Calculated properties

AgGaP2S2Se4 (C2) by DFT-LDA → mixing energy relative to AgGaP2S6 and AgGaP2Se6 in the C2 structure 3.070 meV/atom